DFT results

orthorhombic WMo2Re5 in Cmmm, orthorhombic by PBE -> volume 15.4 Å³ per atom
hexagonal Ba2AgAuSb2 in P-6m2, hexagonal by PBE -> net magnetic moment 0.00 μB per atom